Calculated properties

Task: estimate the RPBE//r2SCAN+rVV10 result for the reconstructed C54 TiSi2(001) slab with 3.8 F per nm² adsorbed (cell area 1.57 nm²) (remark: a rebuilt layer, which a real surface needn't reach).
Answer: WF 5.30 eV and ΔWF vs. unmodified surface 1.00 eV

Task: estimate the PBEsol on rescaled r2SCAN geometries result for a free-standing 0.7 nm thick (100) film of Ru2Si (Pnma) (16 atomic layers, both faces Ru-terminated and cut 0.18 Å above the next Si layer) (remark: this method missed its lab check on elements' work functions).
Answer: work function Φ 4.62 eV